Calculated properties

hcp Mg (P63/mmc) (+1% biaxial strain in the (0001) plane) was studied in DFT (PBE), where its near-Fermi-level density of states (DOS, window half-width ≈ 0.2 eV) equals 0.428 states/eV per atom, its orientationally averaged unscreened plasma frequency equals 7.843 eV, its Drude plasma frequency for light polarized in the basal plane equals 7.664 eV, its Drude plasma frequency for light polarized along c equals 8.188 eV, its direction-averaged ρλ equals 9.476 10⁻¹⁶ Ω m² and its bulk resistivity × MFP, basal plane equals 9.755 10⁻¹⁶ Ω m².

Within LAK, rutile OsO2 is found to have a near-Fermi-level density of states (DOS, window half-width ≈ 0.2 eV) of 0.338 states/eV per atom.